DFT results

Bi2ZnF12 in P-1
functional: r2SCAN+rVV10
energy cost of exfoliation per unit area (ΔE_exf): 20.8 meV/Å^2
E_exfoliation: 34 meV atom⁻¹
ionization potential of the 2D sheet: 10.85 eV
1L electron affinity: 7.80 eV

GaCrTe3 (gallium chromium telluride) in P21/m, no. 11
functional: r2SCAN+rVV10
energy cost of exfoliation per unit area (ΔE_exf): 15.9 meV/Å^2
E_exfoliation: 44 meV atom⁻¹
exfoliation energy relative to a lower-energy bulk stacking: 17.2 meV/Å^2
ionization potential of the 2D sheet: 4.96 eV

YVSe2S2 in P-1
functional: r2SCAN+rVV10
energy cost of exfoliation per unit area (ΔE_exf): 16.3 meV/Å^2
E_exfoliation: 60 meV atom⁻¹
ionization potential of the 2D sheet: 6.59 eV
1L electron affinity: 5.25 eV

Sr2SeBr2 in R-3m, no. 166
functional: r2SCAN+rVV10
energy cost of exfoliation per unit area (ΔE_exf): 10.1 meV/Å^2
E_exfoliation: 35 meV atom⁻¹
exfoliation energy relative to a lower-energy bulk stacking: 11.0 meV/Å^2
ionization potential of the 2D sheet: 7.03 eV

C7H8MnN4O3 in P-1
functional: r2SCAN+rVV10
energy cost of exfoliation per unit area (ΔE_exf): 28.8 meV/Å^2
E_exfoliation: 44 meV atom⁻¹
exfoliation energy without layer relaxation: 37.2 meV/Å^2
ionization potential of the 2D sheet: 4.11 eV

Nb2Se3 (niobium selenide) in P21/m, no. 11
functional: r2SCAN+rVV10
energy cost of exfoliation per unit area (ΔE_exf): 24.2 meV/Å^2
E_exfoliation: 82 meV atom⁻¹
exfoliation energy relative to a lower-energy bulk stacking: 33.6 meV/Å^2
density of states D(E_F) of the free-standing layer: 0.30 per eV per atom
monolayer WF: 4.84 eV

SiSe2 in P21/c
functional: r2SCAN+rVV10
energy cost of exfoliation per unit area (ΔE_exf): 15.8 meV/Å^2
E_exfoliation: 69 meV atom⁻¹
ionization potential of the 2D sheet: 6.11 eV
1L electron affinity: 3.13 eV
overall nucleus-to-nucleus thickness of the 2D sheet: 6.09 angstrom

Sn3WO6 (tin tungsten oxide) in C2/c, no. 15
functional: r2SCAN+rVV10
energy cost of exfoliation per unit area (ΔE_exf): 32.7 meV/Å^2
E_exfoliation: 83 meV atom⁻¹
ionization potential of the 2D sheet: 6.06 eV
1L electron affinity: 3.99 eV

Cr2TiTe6 (chromium titanium telluride) in C2/m, no. 12
functional: r2SCAN+rVV10
energy cost of exfoliation per unit area (ΔE_exf): 21.1 meV/Å^2
E_exfoliation: 86 meV atom⁻¹
exfoliation energy relative to a lower-energy bulk stacking: 23.7 meV/Å^2
density of states D(E_F) of the free-standing layer: 0.30 per eV per atom
monolayer WF: 5.42 eV

Mn2HfSe6 (manganese hafnium selenide) in C2/m, no. 12
functional: r2SCAN+rVV10
energy cost of exfoliation per unit area (ΔE_exf): 19.8 meV/Å^2
E_exfoliation: 74 meV atom⁻¹
ionization potential of the 2D sheet: 5.40 eV

MnTiS4 in P2/m
functional: r2SCAN+rVV10
energy cost of exfoliation per unit area (ΔE_exf): 18.7 meV/Å^2
E_exfoliation: 61 meV atom⁻¹
exfoliation energy relative to a lower-energy bulk stacking: 20.5 meV/Å^2
ionization potential of the 2D sheet: 5.93 eV

AgAuF4 in C2/c
functional: r2SCAN+rVV10
energy cost of exfoliation per unit area (ΔE_exf): 25.5 meV/Å^2
E_exfoliation: 104 meV atom⁻¹
ionization potential of the 2D sheet: 7.14 eV

Fe2RhSe4 (iron rhodium selenide) in C2/m, no. 12
functional: r2SCAN+rVV10
energy cost of exfoliation per unit area (ΔE_exf): 23.3 meV/Å^2
E_exfoliation: 72 meV atom⁻¹
exfoliation energy relative to a lower-energy bulk stacking: 24.7 meV/Å^2
density of states D(E_F) of the free-standing layer: 0.45 per eV per atom
monolayer WF: 5.06 eV

TaTe3 (tantalum telluride) in P21/m, no. 11
functional: r2SCAN+rVV10
energy cost of exfoliation per unit area (ΔE_exf): 25.1 meV/Å^2
E_exfoliation: 78 meV atom⁻¹
density of states D(E_F) of the free-standing layer: 0.17 per eV per atom
monolayer band overlap: 0.33 eV
monolayer WF: 4.64 eV

PaHSeCl in R3m, no. 160
functional: r2SCAN+rVV10
energy cost of exfoliation per unit area (ΔE_exf): 17.7 meV/Å^2
E_exfoliation: 58 meV atom⁻¹
density of states D(E_F) of the free-standing layer: 0.44 per eV per atom
ΔV_vac across the monolayer: 1.07 eV

Ca2CuSi (calcium copper silicide) in R3m, no. 160
functional: r2SCAN+rVV10
energy cost of exfoliation per unit area (ΔE_exf): 56.7 meV/Å^2
E_exfoliation: 204 meV atom⁻¹
density of states D(E_F) of the free-standing layer: 0.65 per eV per atom
ΔV_vac across the monolayer: 0.08 eV
net magnetisation M of the isolated layer: 0.43 μB per formula unit

BaSrCuSi (barium strontium copper silicide) in R3m, no. 160
functional: r2SCAN+rVV10
energy cost of exfoliation per unit area (ΔE_exf): 46.3 meV/Å^2
E_exfoliation: 182 meV atom⁻¹
density of states D(E_F) of the free-standing layer: 0.83 per eV per atom
ΔV_vac across the monolayer: 0.09 eV
net magnetisation M of the isolated layer: 0.97 μB per formula unit

Tl2HgI2F2 in C2/m, no. 12
functional: r2SCAN+rVV10
energy cost of exfoliation per unit area (ΔE_exf): 17.8 meV/Å^2
E_exfoliation: 73 meV atom⁻¹
ionization potential of the 2D sheet: 5.75 eV

CaMgAsI in R-3m
functional: r2SCAN+rVV10
energy cost of exfoliation per unit area (ΔE_exf): 11.9 meV/Å^2
E_exfoliation: 25 meV atom⁻¹
exfoliation energy relative to a lower-energy bulk stacking: 12.2 meV/Å^2

Pb2CdI6 (lead cadmium iodide) in P-31m, no. 162
functional: r2SCAN+rVV10
energy cost of exfoliation per unit area (ΔE_exf): 11.2 meV/Å^2
E_exfoliation: 65 meV atom⁻¹
exfoliation energy relative to a lower-energy bulk stacking: 11.5 meV/Å^2

NaReO2F4 in P-421m, no. 113
functional: r2SCAN+rVV10
energy cost of exfoliation per unit area (ΔE_exf): 16.8 meV/Å^2
E_exfoliation: 25 meV atom⁻¹
ionization potential of the 2D sheet: 9.43 eV
1L electron affinity: 5.64 eV

triniobium octachloride in P-3m1, no. 164
functional: r2SCAN+rVV10
energy cost of exfoliation per unit area (ΔE_exf): 15.6 meV/Å^2
E_exfoliation: 56 meV atom⁻¹
ΔV_vac across the monolayer: 0.03 eV
net magnetisation M of the isolated layer: 1 μB per formula unit

CrSb2Se4 in C2/m, no. 12
functional: r2SCAN+rVV10
energy cost of exfoliation per unit area (ΔE_exf): 25.1 meV/Å^2
E_exfoliation: 93 meV atom⁻¹
density of states D(E_F) of the free-standing layer: 0.16 per eV per atom
monolayer band overlap: 0.38 eV
monolayer WF: 3.82 eV

PbY2I2 (lead yttrium iodide) in R-3m, no. 166
functional: r2SCAN+rVV10
energy cost of exfoliation per unit area (ΔE_exf): 13.1 meV/Å^2
E_exfoliation: 44 meV atom⁻¹
ionization potential of the 2D sheet: 4.19 eV